Calculated properties

Cu migration by the vacancy mechanism in Ti2N (P42/mnm) (on Ti's site, paired with a vacancy of Ti, rich limits set by the pure elements or spontaneous vacancies, ignoring other compounds) was studied in optB86b-vdW on r2SCAN geometries (remark: the same calculation in r2SCAN missed its lab check; diffusion in real samples may be far faster), where its diffusion activation energy at the equilibrium vacancy concentration under Ti-rich conditions equals 5.75 eV and its diffusion activation energy at the equilibrium vacancy concentration under N-rich conditions equals 3.58 eV. Within RPBE on r2SCAN geometries, Si migration by the vacancy mechanism in ZrN (Fm-3m) (on Zr's site, paired with a vacancy of Zr, rich limits set by the pure elements or spontaneous vacancies, ignoring other compounds) (remark: the same calculation in r2SCAN missed its lab check; diffusion in real samples may be far faster) is found to have a diffusion activation energy at the equilibrium vacancy concentration under Zr-rich conditions of 5.23 eV and a diffusion activation energy at the equilibrium vacancy concentration under N-rich conditions of 3.26 eV. Within RPBE on r2SCAN geometries, Ru diffusion via vacancies in HfN (hafnium(III) nitride) (Fm-3m, cubic) (on N's site, paired with a vacancy of N, rich limits set by the pure elements or spontaneous vacancies, ignoring other compounds) (remark: the same calculation in r2SCAN missed its lab check; diffusion in real samples may be far faster) is found to have a diffusion activation energy at the equilibrium vacancy concentration under Hf-rich conditions of 2.78 eV and a diffusion activation energy at the equilibrium vacancy concentration under N-rich conditions of 3.55 eV. Within optB86b-vdW on r2SCAN geometries, Ru diffusion via vacancies in NiAl (nickel monoaluminide) (Pm-3m, cubic) (on Ni's site, paired with a vacancy of Ni, rich limits set by the pure elements or spontaneous vacancies, ignoring other compounds) (remark: the same calculation in r2SCAN missed its lab check; diffusion in real samples may be far faster) is found to have a diffusion activation energy at the equilibrium vacancy concentration under Ni-rich conditions of 4.32 eV and a diffusion activation energy at the equilibrium vacancy concentration under Al-rich conditions of 3.26 eV. Within PBEsol on r2SCAN geometries, W diffusion via vacancies in CoSi2 (cobalt disilicide) (Fm-3m, cubic) (on Co's site, paired with a vacancy of Co, rich limits set by the pure elements or spontaneous vacancies, ignoring other compounds) (remark: the same calculation in r2SCAN missed its lab check; an upper bound; a lower path may be missing; diffusion in real samples may be far faster) is found to have a diffusion activation energy at the equilibrium vacancy concentration under Co-rich conditions of 3.78 eV and a diffusion activation energy at the equilibrium vacancy concentration under Si-rich conditions of 2.04 eV. Na diffusion via vacancies in Ru (elemental ruthenium) (P63/mmc, hexagonal) (on Ru's site, paired with a vacancy of Ru) was studied in RPBE on r2SCAN geometries (remark: the same calculation in r2SCAN missed its lab check on differences between solutes), where its activation energy for diffusion including vacancy formation, thermal equilibrium vacancies equals 4.19 eV and its activation energy for diffusion with a frozen-in vacancy concentration equals 1.54 eV. Within optB86b-vdW on r2SCAN geometries, Ag diffusion via vacancies in Rh (elemental rhodium) (Fm-3m, cubic) (on Rh's site, paired with a vacancy of Rh) (remark: the same calculation in r2SCAN missed its lab check on differences between solutes) is found to have an activation energy for diffusion including vacancy formation, thermal equilibrium vacancies of 3.70 eV and an activation energy for diffusion with a frozen-in vacancy concentration of 1.66 eV. Within DFT (r2SCAN), Cu diffusion via vacancies in Hf (hafnium metal) (P63/mmc, hexagonal) (on Hf's site, paired with a vacancy of Hf) (remark: this method missed its lab check on differences between solutes) is found to have an activation energy for diffusion including vacancy formation, thermal equilibrium vacancies of 3.24 eV and an activation energy for diffusion with a frozen-in vacancy concentration of 0.72 eV.